Computed values

Q: What does GGA-PBEsol give for Ru diffusion along the Σ11 (113)[1-10] symmetric tilt grain boundary in fcc Rh (remark: the same calculation in r2SCAN missed its lab check)?
A: The E<sub>m</sub> of the substitutional Ru–Rh vacancy pair along [1-10] is 1.10 eV.